First-principles data

Task: estimate the DFT-r2SCAN result for Sc9Sb3N8 (P-3m1).
Answer: mean surface energy of the equilibrium shape 0.48 J/m², share of the equilibrium shape on its main form of face 83 % and elongation of the equilibrium shape 1